DFT results

When MoCl₂ (molybdenum dichloride) (Cmce) is calculated with r2SCAN+U+rVV10 shifted to the HSE06 gap, the direct absorption onset at α = 1 μm⁻¹ is 3.61 eV, the calculated absorption onset relative to the band gap is 0.03 eV, the direct absorption onset at α = 10 μm⁻¹ is 3.67 eV, the α_dir(589 nm) is 0.00 per μm and the ideal solar cell efficiency η (thickness L = 0.5 μm, direct absorption) is 0.9 %. When intermetallic Ce₂AmBi₃ (P3̄m1) is calculated with r2SCAN+rVV10, the V/N is 34.6 Å^3/atom. When intermetallic Ca₂CuZn (Amm2) is calculated with r2SCAN meta-GGA, the L* is 86, the redness (a*) is -3, the CIELAB yellow-blue coordinate b* is 3 and the chroma (C*ab) is 4. When intermetallic BaLaAg₁₀ (Pmmm) is calculated with r2SCAN meta-GGA, the imaginary part of the interband dielectric function at 0.5 eV is 84, the imaginary part of the interband dielectric function at 0.75 eV is 50, the imaginary part of the interband dielectric function at 1 eV is 25, the imaginary part of the interband dielectric function at 1.25 eV is 17, the imaginary part of the interband dielectric function at 1.5 eV is 12 and the imaginary part of the interband dielectric function at 2 eV is 9.3. We ran r2SCAN meta-GGA on PdTl2 (I4/mcm) and found that its mean Bader charge on palladium atoms is -0.35 e and its mean Bader charge on thallium atoms is 0.17 e. We ran r2SCAN+U on CaV2(HPO4)(PO4)2 (P21/c) and found that its CBM effective mass is 9.30 m0. When YWN3 (Pmc21) is calculated with r2SCAN meta-GGA, the electron mass parallel to the b-axis is 0.45 m0, the c-axis electron effective mass is 0.75 m0 and the effective electron mass in the a direction is 2.5 m0. We ran r2SCAN+rVV10 on C₁₄H₁₂N₂NiO₄ (P2₁/c) and found that its average Bader volume of N is 10.7 Å3, its average Bader volume of H is 5.9 Å3, its average Bader volume of Ni is 11.4 Å3, its average Bader volume of C is 10.2 Å3 and its average Bader volume of O is 14.4 Å3.